Simulation summary

formula  symmetry  method  result
Ba2MnNpS6  C2/m, #12  r²SCAN  V/N 24.6 Å³/atom
RbAuSe  Cmcm  r2SCAN+rVV10  mean Bader effective charge Q_B of Rb 0.81 e; mean Bader effective charge Q_B of Au -0.17 e; mean Bader effective charge Q_B of Se -0.64 e
NbPt4Zr  C2/m, #12  r²SCAN  real part of the dielectric function at 633 nm 17; imaginary part of the dielectric function at 633 nm 16
Ni2P2Zn  C2/m, #12  r²SCAN  compression modulus 150 GPa